Calculated properties

Calculations on a substitutional S impurity at the Al site in AlNi (Pm-3m) with DFT (PBEsol) (remark: not checked against measurements) yield a defect formation energy relative to the lowest-energy S site at the Ni-rich limit where a native defect becomes spontaneous of 0.00 eV, a defect formation energy relative to the lowest-energy S site at the Al-rich limit where a native defect becomes spontaneous of 0.86 eV and a formation energy above that of the most favorable S site, for chemical potentials at the middle of their allowed range of 0.00 eV.